First-principles data

Calculations on orthorhombic C8H9IO2 (Cmc21) with r2SCAN+rVV10 shifted to the HSE06 gap yield an absorption threshold for vertical transitions at α = 1 μm⁻¹ of 4.70 eV, a theoretical offset of the absorption onset above the band gap of 0.18 eV, an absorption threshold for vertical transitions at α = 10 μm⁻¹ of 4.73 eV, a direct-transition absorption coefficient α(589 nm) of 0.00 per μm and an ideal PCE at 0.5 μm absorber thickness (direct transitions only) of 0.0 %.

With r2SCAN, we obtain for LaNi2GaN (Cmcm) a Ni–N nearest-neighbor distance of 1.89 Å, a Ni–Ga nearest-neighbor distance of 2.43 Å and a La–N nearest-neighbor distance of 2.60 Å.

Calculations on trigonal Ca2In6Sn (P-3m1) with r2SCAN yield a DOS at the Fermi level of 0.39 per eV per atom.

With r2SCAN, we obtain for orthorhombic K4Cd2SnGe (Amm2) a ratio of bulk modulus to shear modulus of 1.77, a vl of 2.92 km/s, a shear-wave speed cs of 1.66 km/s, an average sound velocity of 1.84 km/s, a TD of 167 K and a κ_min of 0.32 W m⁻¹ K⁻¹.

With r2SCAN, we obtain for YCoIn (C2/m) an elastic modulus c11 of 112 GPa, an elastic modulus c12 of 76.4 GPa, an elastic modulus c13 of 42.4 GPa, an elastic modulus c22 of 101 GPa, an elastic modulus c23 of 65.6 GPa and an elastic modulus c33 of 124 GPa.

With r2SCAN, we obtain for CuAlS2 (P-4m2) a ⟨q_Bader⟩(Cu) of 0.52 e, a ⟨q_Bader⟩(Al) of 2.33 e and a ⟨q_Bader⟩(S) of -1.43 e.

Calculations on tetragonal MnCu4Au5 (P4/mmm) with r2SCAN yield a Mn 3d projected DOS at the Fermi level (states/eV per Mn atom) of 0.31, a Cu 3d projected DOS at the Fermi level (states/eV per Cu atom) of 0.10 and an Au 5d projected DOS at the Fermi level (states/eV per Au atom) of 0.076.

Calculations on rhombohedral CuCo5O8 (R-3m) with r2SCAN+U yield a density ρ of 6.02 g/cc.

With r2SCAN+rVV10, we obtain for monoclinic ScTaS4 (P2/m) a binding energy per atom relative to free atoms (SOC included) of 5.58 eV/atom.

Calculations on hexagonal Y3Mg3PdAu2 (P-62m) with r2SCAN yield an Y 4d PDOS per atom integrated over occupied states of 2.3, a DOS-weighted average of E − EF over occupied Y 4d states of -2.02 eV, a Pd 4d PDOS per atom integrated over occupied states of 9.6, a DOS-weighted average of E − EF over occupied Pd 4d states of -3.34 eV, an Au 5d PDOS per atom integrated over occupied states of 9.6 and a DOS-weighted average of E − EF over occupied Au 5d states of -5.21 eV.

With r2SCAN+rVV10, we obtain for RbCaInCl6 (P-31c) a mean Rb Bader volume of 29.0 Å3, a mean Ca Bader volume of 13.2 Å3, a mean In Bader volume of 13.6 Å3 and a mean Cl Bader volume of 35.2 Å3.

Calculations on Cr2Ti3V(PO4)6 (P1) with r2SCAN+U yield a P 3p PDOS per atom integrated over occupied states of 1.0, an occupied P 3p band center relative to the valence band maximum of -7.72 eV, an O 2p PDOS per atom integrated over occupied states of 5.0 and an occupied O 2p band center relative to the valence band maximum of -5.48 eV.

With r2SCAN, we obtain for Y2NiIr (Fm-3m) a λ_dip (reflectance) of 420 nm and a reflectance at the dip of 35 %.

Calculations on tetragonal CeNiPN (P4/nmm) with HSE06 yield a largest magnitude of the magnetisation integrated over one Ce-centred atomic sphere of 0.90 Bohr magnetons.

With r2SCAN, we obtain for tetragonal Sr5Zn2Bi (I4/mcm) a DOS at the Fermi level (SOC included) of 0.70 per eV per atom.

Calculations on LaRuIn (C2/m) with r2SCAN yield a La 5d projected DOS at the Fermi level (states/eV per La atom) of 0.49, a La 4f projected DOS at the Fermi level (states/eV per La atom) of 0.061, a Ru 4d projected DOS at the Fermi level (states/eV per Ru atom) of 0.56, an In 5s projected DOS at the Fermi level (states/eV per In atom) of 0.048 and an In 5p projected DOS at the Fermi level (states/eV per In atom) of 0.30.